{"compound": "amorphous HfO2 on monolayer WSe2", "system": "O atom (bonded to 1 H at 0.99 Å and 3 Hf at 2.23 to 2.52 Å; bonded to the added H; 6.7 Å into the amorphous HfO2 from the interface) at interstitial H (charge +1; 6.7 Å into the amorphous HfO2 from the interface) in a stack", "method": "r2SCAN ΔSCF on HSE06+D3(BJ) geometries", "remark": "atoms' shifts narrowly missed their lab check; one small model of the interface; includes a wider rearrangement of the stack", "O 1s binding energy shift relative to the average inside the defect-free amorphous HfO2 [eV]": 1.54}
{"compound": "amorphous indium gallium zinc oxide with an atomic ratio of In:Ga:Zn = 3:1:2", "system": "O atom (neighbours Zn at 1.98 Å (which has 5 O), In at 2.06 Å (5 O), In at 2.18 Å (5 O); 3.78 Å from the defect) at an O vacancy with one H 4.4 Å away (charge -1; as H on metal; the missing O was bonded to 3 In; the metals nearest to the vacant site are In at 1.5 Å, In at 2.2 Å, Ga at 2.5 Å, In at 2.7 Å and In at 3.5 Å)", "method": "LAK ΔSCF on r2SCAN geometries", "remark": "not checked against measurements; a learned potential made the glass; it may ionize in a larger cell; metals trap two of the electrons, and in HSE06 such forms are almost never as stable as charge +1; includes a lasting rearrangement of the glass; without the cell's charged background, about 0.2 eV higher per unit of positive charge", "core-electron binding energy shift ΔCEBE of O 1s from the O mean in the defect-free film [eV]": -0.92}
{"compound": "bare Co(0001)", "system": "O atom (in C5MoO5; bonded to C, and to Co of the surface; one of 2 alike) of the adsorbed product of the step Mo(CO)6 → Mo(CO)5* + CO*, coverage 1.19 per nm²", "method": "RPBE ΔSCF on r2SCAN+rVV10 geometries", "remark": "not checked against measurements; the product may have lower forms", "O 1s XPS chemical shift (work function of the adsorbate-free surface added) from O bound to C in gas-phase molybdenum hexacarbonyl [eV]": -3.86}
{"compound": "amorphous indium gallium zinc oxide with an atomic ratio of In:Ga:Zn = 1:1:2", "system": "O atom (neighbours Ga at 1.83 Å (which has 4 O), Zn at 1.89 Å (3 O), In at 2.11 Å (5 O); 3.67 Å from the defect) at an O vacancy (charge +2; the missing O was bonded to 1 In and 2 Zn; nearest metals Zn at 2.0 Å, Zn at 2.4 Å, In at 2.7 Å, Ga at 3.1 Å and Ga at 3.5 Å)", "method": "r2SCAN ΔSCF", "remark": "not checked against measurements; a learned potential made the glass; without the cell's charged background, about 0.2 eV higher per unit of positive charge", "core-electron binding energy shift ΔCEBE of O 1s from the O mean in the defect-free film [eV]": 0.37}
{"compound": "monoclinic HfO2", "system": "Sc atom occupying a Hf lattice site complexed with a Sc atom occupying a Hf lattice site (Sc_{Hf}–Sc_{Hf}), charge 0, atom: O with 1 O at 1.49 Å, 2 Hf at 2.20 Å and 1 Sc at 2.26 Å, 2.3 Å from the defect", "method": "r2SCAN ΔSCF", "remark": "such values missed their lab check; less sure, as charge may have moved towards the hole", "O 1s core-level shift relative to the same site in the perfect crystal [eV]": 2.81, "O 1s core-level binding energy shift relative to the average over O sites in the perfect crystal [eV]": 2.56, "ΔEB(O 1s) due to final-state effects (vs. the same site in the pristine host) [eV]": 0.04}
{"compound": "(001)Ge/GeO2 structure (model no. 2)", "system": "O atom (bonded to 2 Ge at 1.77 to 1.80 Å with an angle of 134°; 3.5 Å from the defect's centre; 0.3 Å into the Ge from the interface) at a Ge dangling bond (backed by three Ge) (charge -1; 2.0 Å into the Ge from the interface) in a stack", "method": "PBEsol ΔSCF on HSE06 geometries", "remark": "atoms' shifts narrowly missed their lab check; one small model of the interface; includes this model's interface dipole", "O 1s binding energy shift relative to the average inside the defect-free amorphous GeO2 [eV]": -1.52, "initial-state contribution to the O 1s core-level shift relative to the mean line position inside defect-free amorphous GeO2 [eV]": -0.30, "O 1s final-state shift, referenced to the mean peak position in the interior of the pristine amorphous GeO2 [eV]": -1.22}
{"compound": "amorphous gallium-zinc oxide (5:1 Ga:Zn)", "system": "O atom (neighbours Ga at 1.80 Å (which has 4 O), Ga at 1.82 Å (5 O), Zn at 2.09 Å (5 O); 3.04 Å from the defect) at an O vacancy (charge +2; the missing O was bonded to 3 Ga; nearest metals Ga at 2.6 Å, Ga at 2.7 Å, Ga at 2.8 Å, Ga at 3.0 Å and Ga at 3.4 Å)", "method": "HSE06 ΔSCF on r2SCAN geometries", "remark": "not checked against measurements; a learned potential made the glass; without the cell's charged background, about 0.2 eV higher per unit of positive charge", "core-electron binding energy shift ΔCEBE of O 1s from the O mean in the defect-free film [eV]": -0.54}
{"compound": "a-HfO2-coated a-SiO2", "system": "O atom (bonded to 3 Hf at 1.99 to 2.07 Å; 3.7 Å from the defect's centre; 3.3 Å into the amorphous HfO2 from the other interface) at an O vacancy (charge 0; 5.5 Å into the amorphous HfO2 from the interface) in a stack", "method": "HSE06 ΔSCF", "remark": "atoms' shifts narrowly missed their lab check; one small model of the interface", "O 1s binding energy shift relative to the average inside the defect-free amorphous HfO2 [eV]": -0.39}
{"compound": "amorphous Ga-Zn oxide (Ga:Zn = 1:1)", "system": "O atom (neighbours Ga at 1.83 Å (which has 4 O), Zn at 1.94 Å (4 O), Zn at 1.99 Å (4 O)), defect-free, quenched sample 7", "method": "r2SCAN ΔSCF", "remark": "not checked against measurements; a learned potential made the glass", "core-electron binding energy shift ΔCEBE of O 1s from the O mean in the defect-free film [eV]": -0.31}
{"compound": "clean AlN(10-10)", "system": "O atom (in C5H2F5O2; bonded to H and C, and to Al of the surface; donating an H bond to O) of reacted hexafluoroacetylacetone (enol) (split into C5H2F5O2 (on Al and N) and F (on Al)), coverage = 1.08/nm2", "method": "PBEsol ΔSCF on r2SCAN+rVV10 geometries", "remark": "not checked against measurements; other products may be lower", "O 1s CLS relative to the O bonded to H and C in gas-phase hexafluoroacetylacetone (Hhfac) [eV]": -1.01}
{"compound": "amorphous indium gallium zinc oxide with an atomic ratio of In:Ga:Zn = 1:2:1", "system": "O atom (of a hydroxyl; neighbours Ga at 1.89 Å (which has 4 O), Ga at 1.97 Å (5 O); H at 0.984 Å; 0.98 Å from the defect) at interstitial H (charge +1; as a hydroxyl; nearest metals Ga at 2.3 Å, Ga at 2.4 Å, In at 2.8 Å, Ga at 2.9 Å and In at 3.0 Å)", "method": "LAK ΔSCF on r2SCAN geometries", "remark": "a learned potential made the glass; includes a lasting rearrangement of the glass; without the cell's charged background, about 0.2 eV higher per unit of positive charge", "core-electron binding energy shift ΔCEBE of O 1s from the O mean in the defect-free film [eV]": 2.18}
{"compound": "amorphous In-Ga-Zn oxide (In:Ga:Zn = 2:3:1)", "system": "O atom (neighbours Ga at 1.83 Å (which has 4 O), Ga at 1.88 Å (4 O), In at 2.12 Å (5 O)), defect-free, quenched sample 7", "method": "r2SCAN ΔSCF", "remark": "not checked against measurements; a learned potential made the glass", "core-electron binding energy shift ΔCEBE of O 1s from the O mean in the defect-free film [eV]": 0.31}